DFT (r2SCAN) run on HfZr₃O₈ [C222, orthorhombic], (001)-plane biaxial strain: +0.75% finished: conduction-band effective mass = 0.68 m_e
DFT-PBEsol run on ScGaAl4N6 [Cm] finished: conduction-band effective mass = 0.29 m_e
DFT-PBE run on Pb2BiVO6 [Amm2] finished: conduction-band effective mass = 0.75 m_e
rSCAN run on VIrSi [F-43m, cubic] finished: conduction-band effective mass = 0.38 m_e
DFT-PBEsol run on Cd₆S₃Se₂Te [Cm, monoclinic] (remark: doubtful: the differences between the cells may be largely numerical noise or rounding) finished: conduction-band effective mass = 0.08 m_e
DFT (r2SCAN) run on MoW3S6Se2 [Cm], +0.8% uniaxial strain along [001] (remark: doubtful) finished: conduction-band effective mass = 0.52 m_e
DFT (r2SCAN) run on CsCu2Cl3 [Cmcm], -0.8% biaxial strain in the (001) plane finished: conduction-band effective mass = 0.42 m_e
DFT-PBE run on Ce₂SnO₆ [P-3m1, trigonal] finished: conduction-band effective mass = 2.34 m_e
DFT (r2SCAN) run on Mg₂Cd₂CaZnO₆ [Cm, monoclinic] finished: conduction-band effective mass = 0.29 m_e
DFT-PBEsol run on CdZn₄Se₅ [R3m, rhombohedral], -1.5% biaxial strain in (0001), no Poisson relaxation finished: conduction-band effective mass = 0.09 m_e
DFT-PBE run on Mo₂SeS₃, 2D slab, uniaxially strained by +1.6% along a shortest lattice vector finished: conduction-band effective mass = 0.47 m_e
DFT (LDA) run on Cd₄Te₃S [Cm, monoclinic] (remark: doubtful: the gap is so narrow that the bands may be inverted) finished: conduction-band effective mass = 0.05 m_e
DFT-PBE run on CsI [Pm-3m], on the lattice of TlI finished: conduction-band effective mass = 0.43 m_e; vs experimental value: unstrained CsI (CsCl type, Pm-3m): electron mass = 0.42 m_e (band mass, not polaron mass)
DFT-PBEsol run on AlNO₄ [P2₁, monoclinic] finished: conduction-band effective mass = 0.56 m_e
DFT (r2SCAN) run on ScIn₂N₃ [P3m1, trigonal] finished: conduction-band effective mass = 0.16 m_e
DFT (r2SCAN) run on 2H-SiC [P6₃mc, hexagonal], (0001)-plane biaxial strain: +1.5% finished: conduction-band effective mass = 0.35 m_e; vs experimental value: unstrained SiC (phase not stated): electron mass = 0.6 m_e (mean value)